1. MgNiAl₄ (Cmcm): r²SCAN G-modulus 49 GPa, elastic modulus 125 GPa
2. Hf₂TcRu (Fm3̄m): r²SCAN G-modulus 100 GPa, elastic modulus 258 GPa
3. Ti₃Fe (Immm): r²SCAN G-modulus 66 GPa, elastic modulus 168 GPa
4. TbPt₂Be₂ (P4/nmm): r²SCAN G-modulus 31 GPa, elastic modulus 87 GPa
5. TiCuSn (P6₃mc): r²SCAN G-modulus 56 GPa, elastic modulus 142 GPa
6. Ba24CoSn7O40 (I-4): r²SCAN G-modulus 30 GPa, elastic modulus 74 GPa
7. Y2PtGe (P21/m): PBEsol G-modulus 46 GPa, elastic modulus 119 GPa
8. Ba₂Rh₂Sn (Immm): r²SCAN G-modulus 17 GPa, elastic modulus 46 GPa
9. Sr5CaAl2O8F2 (Fmm2): r²SCAN G-modulus 64 GPa, elastic modulus 159 GPa
10. Cr2ZrO8 (P-3m1): r²SCAN G-modulus 22 GPa, elastic modulus 52 GPa
11. Sc₄CuS₂ (Cmcm): r²SCAN G-modulus 51 GPa, elastic modulus 130 GPa
12. AgCuCdSnTe4 (I-4): r2SCAN+rVV10 G-modulus 16 GPa, elastic modulus 44 GPa
13. Tm₃N₂ (P3̄m1): r2SCAN+D4 G-modulus 66 GPa, elastic modulus 167 GPa
14. K₂Ca₂Si₂O₇ (C2/m): r2SCAN+rVV10 G-modulus 36 GPa, elastic modulus 95 GPa
15. scandium dodecaboride (Fm3̄m): r2SCAN+rVV10 G-modulus 203 GPa, elastic modulus 468 GPa
16. Ba₃Sr₂Ta₄O₁₅ (P3̄m1): r²SCAN G-modulus 58 GPa, elastic modulus 151 GPa
17. Ti3CSb (Imma): r²SCAN G-modulus 67 GPa, elastic modulus 176 GPa
18. strontium aluminate (R3̄m): r²SCAN G-modulus 31 GPa, elastic modulus 82 GPa
19. NiPtSn₄ (P4/mmm): r²SCAN G-modulus 31 GPa, elastic modulus 85 GPa
20. SrNi₂Si (Pmmn): r²SCAN G-modulus 32 GPa, elastic modulus 85 GPa
21. BaCu (R3̄m): r2SCAN+rVV10 G-modulus 8 GPa, elastic modulus 21 GPa
22. Th₄GeAs₃ (Pm3̄m): r²SCAN G-modulus 54 GPa, elastic modulus 138 GPa
23. Cu₂₄Ti₃IrMo₄Se₃₂ (Cm): r²SCAN G-modulus 17 GPa, elastic modulus 44 GPa
24. MgMn2O4 (I41/amd): r²SCAN G-modulus 59 GPa, elastic modulus 156 GPa